Computed values

* HfTaC2 [Pm]: vdW-DF-cx density of states within about 0.4 eV of the Fermi level 0.252 states/eV per atom
* ZnMn2Te4 [Fd-3m]: PBEsol density of states within about 0.4 eV of the Fermi level 0.477 states/eV per atom, spin polarisation near the Fermi level 42.19 %, largest spin moment on one atom 3.797 μB
* CoZn5O6 [P3m1, trigonal]: PBE (remark: doubtful) density of states within about 0.4 eV of the Fermi level 0.156 states/eV per atom, spin polarisation near the Fermi level -87.96 %
* NbMo3S8 [Pmm2, orthorhombic], +4.5% uniaxial strain along [001], other dimensions held: LDA density of states within about 0.4 eV of the Fermi level 0.231 states/eV per atom
* L10 MnPd [P4/mmm], +1.5% shear strain between [100] and [001]: PBE density of states within about 0.4 eV of the Fermi level 0.464 states/eV per atom, largest spin moment on one atom 3.823 μB, energy relative to the unstrained cell 0.924 meV/atom, shear stress 1.349 GPa; vs observed: unstrained MnPd (CuAuI type, P4/mmm): ordered moment 4.4 μB (for Mn, 298 K, neutron diffraction)
* WMo2VS8 [Imm2]: PBE+rVV10L density of states within about 0.4 eV of the Fermi level 0.233 states/eV per atom
* TaNbCN [P-6, hexagonal]: WC density of states within about 0.4 eV of the Fermi level 0.373 states/eV per atom
* BaPb3 [R-3m, rhombohedral]: LDA density of states within about 0.4 eV of the Fermi level 0.476 states/eV per atom
* Fe2PtPd [P4/mmm, tetragonal], spins alternating (100) planes: PW91 density of states within about 0.4 eV of the Fermi level 1.419 states/eV per atom, largest spin moment on one atom 2.730 μB
* TiHf3Se4Te4 [P3m1, trigonal], on the lattice of TiPt3Se4Te4: LDA density of states within about 0.4 eV of the Fermi level 0.323 states/eV per atom
* TiNbGeSi3 [C222, orthorhombic]: PBE density of states within about 0.4 eV of the Fermi level 0.292 states/eV per atom
* ZrNbO4 [P21/m, monoclinic], on the lattice of ZrTiO4: PBEsol (remark: doubtful) density of states within about 0.4 eV of the Fermi level 0.521 states/eV per atom
* MnPdGe [P-62m, hexagonal], spins ferromagnetic: r²SCAN density of states within about 0.4 eV of the Fermi level 0.398 states/eV per atom, spin polarisation near the Fermi level -15.30 %, largest spin moment on one atom 3.913 μB
* PtSb2 [Pa-3], on the lattice of AuSb2: LDA density of states within about 0.4 eV of the Fermi level 0.242 states/eV per atom
* Cu3S2Se [P-6m2, hexagonal], +2.4% uniaxial strain along [0001]: LDA density of states within about 0.4 eV of the Fermi level 0.300 states/eV per atom, energy relative to the unstrained cell 4.692 meV/atom, uniaxial stress, positive in tension 3.640 GPa
* MoReS2Se2 [Cm, monoclinic], -2.4% uniaxial strain along [010]: PBE+D3(BJ) (remark: doubtful: the cells may differ in a second way, such as a distortion that only some of them made, so their differences needn't come from the stated change) density of states within about 0.4 eV of the Fermi level 0.400 states/eV per atom, energy relative to the unstrained cell 7.249 meV/atom, uniaxial stress, positive in tension -4.298 GPa
* MoReSn2S8 [P3m1, trigonal]: PBE+D3(BJ) density of states within about 0.4 eV of the Fermi level 0.220 states/eV per atom
* KAg3Se2 [C2/m, monoclinic], +2.4% biaxial strain in the (010) plane, other dimensions held: PBEsol (remark: doubtful) density of states within about 0.4 eV of the Fermi level 0.057 states/eV per atom
* HfTaMoC3 [P-3m1], at 5 GPa: LDA density of states within about 0.4 eV of the Fermi level 0.350 states/eV per atom
* Mg2HgIn2Sn [Pm, monoclinic]: LDA density of states within about 0.4 eV of the Fermi level 0.373 states/eV per atom
* Li4CTe6O [P-62m, hexagonal]: rSCAN (remark: doubtful) density of states within about 0.4 eV of the Fermi level 0.365 states/eV per atom
* Ti3VSi8 [C222]: PBEsol density of states within about 0.4 eV of the Fermi level 0.319 states/eV per atom
* PtNi3Si4 [Cmc21]: PBEsol density of states within about 0.4 eV of the Fermi level 0.297 states/eV per atom
* Co3NiSi8 [C2/m], +2% uniaxial strain along [100], other dimensions held: LDA density of states within about 0.4 eV of the Fermi level 0.298 states/eV per atom